Computed values

[DFT-r2SCAN] interstitial O at the (110) twin boundary in MnP-type NiSi, 1.47 solute atoms per nm² (remark: not checked against measurements): segregation energy from the same sort of site in bulk NiSi (negative if bound) (most stable site) = -0.76 eV